Calculated properties

Compound & Space group & Theory & V/N [Å^3/atom] \\
\hline
In5AlPSb5 & Cm & DFT (PBE) & 33.8 \\